KAg2GaF6 (P21/c) by r²SCAN shifted to the HSE06 gap → zero-frequency electronic refractive index 1.54, high-frequency dielectric constant 2.39, refractive index n (λ = 589 nm) 1.56, Δn (long-wavelength limit) 0.006, birefringence value (Δn) at λ = 589 nm 0.007, reciprocal dispersive power 62
Y-Pd-Sn compound Y3Pd4Sn (Pm) by r²SCAN → optical reflectivity R at 450 nm 43 %, optical reflectivity R at 550 nm 50 %, optical reflectivity R at 633 nm 55 %, optical reflectivity R at 650 nm 55 %
Ag-Zn-Al compound Ag3Zn2Al3 (P-1) by r²SCAN → elastic constant C45 5.5 GPa, elastic constant C46 1.2 GPa, elastic constant C56 0.1 GPa
KTeOF3 (P42/n) by r²SCAN → nearest-neighbour Te–O distance 1.92 Å, nearest-neighbour Te–F distance 2.01 Å, nearest-neighbour K–F distance 2.62 Å
La2Pt4AgAs3 (P-4m2) by r²SCAN → λ at the reflectance dip 480 nm, reflectance R(λ_dip) 44 %
Cu3SbSe4 (Pmn21) by r²SCAN → calculated band-gap energy (incl. SOC) 0.00 eV; vs measured: Cu3SbSe4 (I-42m): band gap = 0.31 eV (298 K)
Sr-Ir-Pt-Ga compound Sr2IrPt3Ga4 (P-4m2) by r²SCAN → density of states at the Fermi energy 0.37 per eV per atom
NaLiSn2Br6 (sodium lithium tin bromide) (R3) by r²SCAN+rVV10 → volume per atom 30.6 Å³ per atom
InGeTaS5 (P-1) by r²SCAN → ratio of bulk to shear moduli (K/G) 1.41, vl 2.80 km s⁻¹, transverse sound velocity 1.69 km s⁻¹, mean acoustic wave velocity 1.87 km s⁻¹, Debye temperature TD 191 K, lower limit of lattice thermal conductivity 0.41 W/(m K)
C8H12Cl2O4 (P21/c) by r²SCAN+rVV10 → effective hole mass along the ab-plane normal 15 m₀, hole effective mass along [010] 42 m₀
In2WO6 (indium tungsten oxide) (P42/mnm) by r²SCAN → ratio of bulk to shear moduli (K/G) 2.47, vl 6.28 km s⁻¹, transverse sound velocity 3.22 km s⁻¹, mean acoustic wave velocity 3.61 km s⁻¹, Debye temperature TD 465 K, lower limit of lattice thermal conductivity 1.3 W/(m K)
Sr-Pt-Ga-Bi compound Sr2Pt4Ga3Bi (P-4m2) by r²SCAN → density of states at the Fermi energy 0.38 per eV per atom
DyMn2O5 (dysprosium manganese oxide) (Pbam) by r²SCAN+U → mean Bader effective charge QB of Dy 2.24 e, mean Bader effective charge QB of Mn 1.91 e, mean Bader effective charge QB of O -1.21 e
C7H5O2Cl (P-1) by r²SCAN+rVV10 → elastic constant C44 15.3 GPa, elastic constant C55 6.6 GPa, elastic constant C66 7.0 GPa, elastic constant C14 -0.4 GPa, elastic constant C15 0.2 GPa, elastic constant C16 0.5 GPa
Na2BaMn(PO4)2 (P-3m1) by r²SCAN+U → valence-band separation Ev1 − Ev2 within the VBM spin channel 0.04 eV
SrZnV(PO4)2 (P-1) by r²SCAN+U → elastic constant C45 3.1 GPa, elastic constant C46 0.8 GPa, elastic constant C56 7.2 GPa
Mg2CuAu4In (R-3m) by r²SCAN → optical dielectric constant (real part, 633 nm) -18, absorptive part ε2 of the complex permittivity for 633 nm light 21
W-Mn-Pt compound WMnPt6 (P4/mmm) by r²SCAN → shear elastic modulus 103 GPa, Young's modulus (Y) 272 GPa, Poisson ratio (ν) 0.32, theoretical density 19.3 g/cc, bulk modulus 252 GPa, elastic anisotropy (universal index) 0.48
K2HgNp3O12 (potassium mercury neptunium oxide) (C2/m) by r²SCAN shifted to the HSE06 gap → refractive index n at 15° from [100] (λ = 589 nm) 2.03, index of refraction for b-polarized light (589 nm) 2.16, refractive index at 589 nm at 43° to the c axis 2.19
KEuGe2O6 (C2/c) by r²SCAN → calculated E_gap 0.44 eV
ZnIn2VO6 (P1) by r²SCAN+U → elastic constant C11 291 GPa, elastic constant C12 141 GPa, elastic constant C13 84.0 GPa, elastic constant C22 246 GPa, elastic constant C23 71.4 GPa, elastic constant C33 180 GPa
SrAg2V4O12 (P4/nbm) by r²SCAN → shear elastic modulus 22.2 GPa, Young's modulus (Y) 59.2 GPa, Poisson ratio (ν) 0.33, theoretical density 4.20 g/cc, bulk modulus 59.2 GPa, elastic anisotropy (universal index) 0.08
Ti3MoGa2C2 (P3m1) by r²SCAN → shear elastic modulus 124 GPa, Young's modulus (Y) 298 GPa, Poisson ratio (ν) 0.20, theoretical density 6.24 g/cc, bulk modulus 166 GPa, elastic anisotropy (universal index) 0.02
Y4Sn2Sb (yttrium tin antimonide) (I-42d) by r²SCAN → total spin moment (SOC included) 1.02 μB per formula unit